| crystal | case | theory | remark | Mo 3d core-electron binding energy shift (ΔCEBE) relative to the pristine lattice [eV] |
|---|---|---|---|---|
| 2H-MoS2 | point defect Nb_Mo, 2H polytype, at the measured lattice, charge -1, atom: Mo with 6 S at 2.40 to 2.41 Å, 3.2 Å from the defect | PBEsol ΔSCF on r2SCAN geometries | such values missed their lab check, which had only other elements | -0.47 |